Calculated properties

formula	space group	system	functional	result
La-Rh-Al compound La2Rh3Al	R-3m	neutral rhodium antisite on the lanthanum site (Rh_{La}), supercell of 24 atoms	vdW-DF-cx	density of states within about 0.4 eV of the Fermi energy 0.529 states/eV per atom
Sc5Te8 (scandium telluride)	C2/m	neutral tellurium monovacancy (V_{Te}) (site 2 of 3), supercell of 26 atoms	r²SCAN	density of states within about 0.4 eV of the Fermi energy 0.039 states/eV per atom
Ti-Al compound Ti7Al6	R-3m	neutral titanium antisite on the aluminum site (Ti_{Al}), supercell of 52 atoms	PBEsol	density of states within about 0.4 eV of the Fermi energy 0.903 states/eV per atom
GaGe2Si13W8	I4mm	dopants on nearby sites	optB88-vdW	density of states within about 0.4 eV of the Fermi energy 0.207 states/eV per atom
Ca-Y-Al compound Ca3YAl8	P3m1	-	rSCAN	density of states within about 0.4 eV of the Fermi energy 0.492 states/eV per atom
Ni2AuCuPb4	P2/m	-	HSE06	density of states within about 0.4 eV of the Fermi energy 0.420 states/eV per atom
ordered HfSe1.75Te0.25	P3m1	substitutional antimony on the selenium site (Sb_{Se}) (site 6 of 7), substituted fraction x = 1/21	rVV10	density of states within about 0.4 eV of the Fermi energy 0.257 states/eV per atom
Fe-Pd compound Fe15Pd	Pm-3m	neutral palladium antisite on the iron site (Pd_{Fe}) (site 1 of 4), supercell of 32 atoms	LDA (VWN)	density of states within about 0.4 eV of the Fermi energy 0.995 states/eV per atom; near-E_F spin polarization -2.48 %; net spin magnetic moment per cell 72.59 Bohr magnetons; largest single-site spin moment (m_max) 2.576 Bohr magnetons
Ta2V3Rh	P63/mmc	Hf substituting for Ta, 1 in 12	r²SCAN	density of states within about 0.4 eV of the Fermi energy 0.888 states/eV per atom
Zr2Mo3Si4 (zirconium molybdenum silicide)	P21/c	-	r²SCAN	density of states within about 0.4 eV of the Fermi energy 0.548 states/eV per atom
VRuCoGa	F-43m	Mo substituting for V, 1 in 8	r²SCAN	density of states within about 0.4 eV of the Fermi energy 0.537 states/eV per atom; near-E_F spin polarization 79.78 %; net spin magnetic moment per cell 9.034 Bohr magnetons; largest single-site spin moment (m_max) 1.328 Bohr magnetons
Ti-Al compound TiAl2	I41/amd	substitutional lithium on the titanium site (Li_{Ti}), substituted fraction x = 1/8	PBEsol	density of states within about 0.4 eV of the Fermi energy 0.447 states/eV per atom
Zr4AlAs (zirconium aluminum arsenide)	P4/mcc	neutral interstitial nitrogen (N_{i}), supercell of 24 atoms	revTPSS	density of states within about 0.4 eV of the Fermi energy 0.683 states/eV per atom
Ti3PtSi4 (titanium platinum silicide)	Pm	substitutional tungsten on the titanium site (W_{Ti}) (site 3 of 3), substituted fraction x = 1/12	PBEsol	density of states within about 0.4 eV of the Fermi energy 0.608 states/eV per atom
ordered Nb2In0.5Ga0.5B	P-6m2	substitutional mercury on the gallium site (Hg_{Ga}), substituted fraction x = 1/4	r²SCAN	density of states within about 0.4 eV of the Fermi energy 0.330 states/eV per atom
Cu-Zn-Ga compound Cu9ZnGa2	P4/mmm	neutral zinc monovacancy (V_{Zn}), supercell of 48 atoms	r²SCAN+D3(BJ)-ATM+SOC	density of states within about 0.4 eV of the Fermi energy 0.283 states/eV per atom